Within HSE06 on r²SCAN geometries, an O atom (bonded to 1 In, 1 Ga and 1 Zn; 3.85 Å from the defect) at interstitial H (charge +1; as a hydroxyl; nearest metals In at 2.5 Å, In at 2.5 Å, Zn at 2.6 Å, In at 2.7 Å and In at 2.7 Å) in InGaZnO4 in a low-density amorphous state at 4.75 g/cm³ (remark: such values missed their lab check; a learned potential made the glass) is found to have a ¹⁷O quadrupole coupling constant (C_Q) of 4.18 MHz.